HSE06 hybrid DFT run on interstitial O near the interface of amorphous HfO2 on amorphous In2O3, 0.0 Å into the amorphous HfO2 from interface 1, bonded to 1 Hf + 2 O at charge +2, bonded to 2 Hf + 1 In at charge -2 (remark: one site in one model; this method missed its lab check) finished: isotropic O-17 hyperfine coupling of the atom with the most spin (charge state -1) = -51.1 MHz